Formula  Symmetry  Functional  Result
FeNbO2F4  Pc  r²SCAN+U+rVV10  calculated density 4.12 g/cm³; formation energy ΔEcp relative to the most competing phases 66 meV atom⁻¹
ScRuSn2  Pnnm  DFT-r2SCAN  calculated density 7.97 g/cm³; formation energy ΔEcp relative to the most competing phases 31 meV atom⁻¹; cohesive energy 4.67 eV per atom; DOS at EF 0.47 per eV per atom
La2YCuO5  P2_1/m  DFT-r2SCAN  calculated density 5.83 g/cm³; formation energy ΔEcp relative to the most competing phases 58 meV atom⁻¹; cohesive energy 6.50 eV per atom
BaAuInO4  I4/mcm  DFT-r2SCAN  calculated density 6.65 g/cm³; formation energy ΔEcp relative to the most competing phases 169 meV atom⁻¹; cohesive energy 4.27 eV per atom
Ti5Cu8Ga3  Pm-3m  DFT-PBEsol  calculated density 7.43 g/cm³; formation energy ΔEcp relative to the most competing phases 66 meV atom⁻¹; DOS at EF 0.55 per eV per atom
Au2InSn2Si3  P-3m1  DFT-r2SCAN  calculated density 7.66 g/cm³; formation energy ΔEcp relative to the most competing phases 35 meV atom⁻¹; cohesive energy 3.80 eV per atom; DOS at EF 0.19 per eV per atom
Ba2ZrPoO6  Fm-3m  DFT-r2SCAN  calculated density 6.95 g/cm³; cohesive energy 5.65 eV per atom
Na4WO5  P-1  DFT-r2SCAN  calculated density 5.02 g/cm³; formation energy ΔEcp relative to the most competing phases -131 meV atom⁻¹; cohesive energy 4.82 eV per atom